AsCdNa [P4/nmm, no. 129] by r2SCAN+rVV10 -> relative energy of the half-Heusler phase 9 meV per atom